| formula | theory | remark | Cahill-Pohl lower limit to the thermal conductivity at 300 K [W m⁻¹ K⁻¹] | Cahill-Pohl minimum thermal conductivity at high temperature [W m⁻¹ K⁻¹] | P-wave velocity V_P [km/s] | transverse sound velocity v_t [km/s] |
|---|---|---|---|---|---|---|
| amorphous Si71Y20La9 oxynitride with 32% N | r2SCAN+rVV10 | a learned potential made the glass | 1.1 | 1.3 | 6.23 | 3.44 |
| SiC0.613 glass (mass density 2.280 g cm⁻³) | r2SCAN+rVV10 | a learned potential made the glass | 1.3 | 1.6 | 8.19 | 5.24 |
| amorphous Ta61Mg39 oxide | r2SCAN+rVV10 | a learned potential made the glass | 0.89 | 0.99 | 4.67 | 2.43 |
| amorphous Sn57In22Zn11Ga10 oxide | r2SCAN+rVV10 | a learned potential made the glass | 0.98 | 1.1 | 5.27 | 2.72 |
| GeSiSe glass (atomic ratio Ge:Si:Se = 44:23:33) | r2SCAN+rVV10 | a learned potential made the glass; its conductivities tend to be high | 0.51 | 0.53 | 3.78 | 2.18 |
| amorphous In80Si20 oxide | r2SCAN+rVV10 | a learned potential made the glass | 0.88 | 0.97 | 4.92 | 2.42 |
| amorphous Ge42S35Se23 | r2SCAN+rVV10 | a learned potential made the glass; its conductivities tend to be high | 0.38 | 0.39 | 2.87 | 1.61 |
| Zr20.3Pb19.5O60.2 glass | r2SCAN+rVV10 | a learned potential made the glass | 0.55 | 0.58 | 3.23 | 1.80 |
| SiTe glass (atomic ratio Si:Te = 17:83) | r2SCAN+rVV10 | a learned potential made the glass; its conductivities tend to be high | 0.22 | 0.22 | 2.11 | 1.13 |
| amorphous La35Al33Hf32 oxide | r2SCAN+rVV10 | a learned potential made the glass | 0.89 | 0.99 | 4.93 | 2.58 |
| amorphous Hf68Nb17Si15 oxide | r2SCAN+rVV10 | a learned potential made the glass | 0.89 | 0.98 | 4.71 | 2.46 |
| amorphous In59Hf30Sn11 oxide | r2SCAN+rVV10 | a learned potential made the glass | 0.87 | 0.96 | 4.74 | 2.39 |